DFT results

Crystal; Symmetry; System; Method; Remark; Result; experiment
Hf3Cu4Si2; P-62m; -; DFT-r2SCAN; -; bulk elastic modulus 160 GPa; -
BeAl2O4 (beryllium aluminum oxide); Pnma; -; DFT-r2SCAN; -; "calculated density 3.71 g/cm3; decomposition energy ΔE_d (compound minus competing phases) -16 meV/atom; cohesive energy (E_coh) 6.42 eV/atom"; density = 3.75 g/cm³ (chrysoberyl, natural mineral, spread 0.10)
SnLa2S4; I-42d; -; r²SCAN+rVV10; -; mean atomic volume 23.8 Å³ per atom; -
Ga2InP3; P3m1; -; r²SCAN+rVV10; -; "modulus of rigidity 47 GPa; modulus of elasticity in tension 118 GPa"; -
SiO2 (silicon dioxide); C2/m; -; DFT-HSE06; -; calculated electronic band gap 8.47 eV; SiO2 (phase not stated): band gap = 9.0 eV (300 K)
Zn3Au2; Fdd2; -; a learned potential, on a structure that the potential relaxed and DFT didn't; -; "V_MLIP (MLIP-relaxed geometry, not DFT-relaxed) 15.17 Å³ per atom; energy of formation ΔE_f from a machine-learned interatomic potential at the geometry optimized with that potential rather than DFT -0.207 eV/atom; ΔE_MLIP vs. competing phases (MLIP-relaxed, not DFT-relaxed) 38 meV/atom"; -
SrGaO3; Pm-3m; -; DFT-r2SCAN; -; formation energy from the elements -2.19 eV/atom; -
V6CoGa; F4132; -; DFT-r2SCAN; -; formation energy from the elements -0.18 eV/atom; -
Nb11Ta7Te24; P2/m; -; rev-vdW-DF2; the magnetic order is undecided; net spin moment 0.01 μB per atom; -
SnCoAg2S4; I-4; -; r²SCAN+rVV10; -; bulk elastic modulus 66 GPa; -
CdMn3In8O16; P-4m2; -; r²SCAN+U; the magnetic order is undecided; net spin moment 0.18 μB per atom; -
Lu4C3; I-43d; -; DFT-r2SCAN; -; mean atomic volume 15.8 Å³ per atom; -
rock-salt lutetium monotelluride; -; -; r²SCAN+rVV10, from the optical spectrum; -; plasma frequency of the conduction electrons 6.21 eV; -
Mn2As (dimanganese arsenide); P4/nmm; -; DFT-r2SCAN; -; "calculated density 6.52 g/cm3; decomposition energy ΔE_d (compound minus competing phases) -3 meV/atom; cohesive energy (E_coh) 3.47 eV/atom; DOS at the Fermi level 0.42 per eV per atom"; -
Al2CdGeN4; Pmn21; -; DFT-HSE06; -; calculated electronic band gap 3.41 eV; -
Pd2Li3H7; I4/mmm; -; DFT-r2SCAN; -; "calculated density 4.02 g/cm3; decomposition energy ΔE_d (compound minus competing phases) 41 meV/atom; cohesive energy (E_coh) 2.74 eV/atom; DOS at the Fermi level 0.10 per eV per atom"; -
Cs2WOF6; Cm; (111) surface; DFT-r2SCAN; -; specific surface energy 0.12 J m⁻²; -
PrSb3S6; P21/m; -; r²SCAN+rVV10; 4f moments left out; net spin moment 0.00 μB per atom; -
BiBe2Au4; Cmcm; -; DFT-r2SCAN; -; bulk elastic modulus 81 GPa; -
SrO2 (strontium peroxide); Cmce; -; DFT-HSE06; -; calculated E_g^dir 5.44 eV; -
Mg2YKS4; P-3m1; -; DFT-HSE06; -; calculated E_g^dir 4.19 eV; -
In5Rb9As8; Ccce; -; r²SCAN+rVV10; -; net spin moment 0.00 μB per atom; -
AlSb7O19; C2; -; DFT-r2SCAN; -; bulk elastic modulus 166 GPa; -
C49 hafnium disilicide; Cmcm; -; DFT-r2SCAN; -; "rms group velocity of electrons at the Fermi energy 6.67 10⁵ m/s; plasma frequency ω_p along a 4.16 eV; b-axis plasma energy ħω_p 2.66 eV; Drude plasma frequency for E ∥ c 4.67 eV"; -